Computed values

crystal, theory, remark, share of linked metal-oxygen polyhedra that share a corner [%], share of linked metal-oxygen polyhedra that share an edge [%], share of linked metal-oxygen polyhedra that share a face [%]
amorphous In-Ga oxide (In:Ga = 2:1), r²SCAN, a learned potential made the glass, 71, 29, 0
amorphous InSnZnO with metal composition In:Sn:Zn = 4:1:1 in atomic ratio, r²SCAN, a learned potential made the glass; not checked against measurements, 70, 29, 1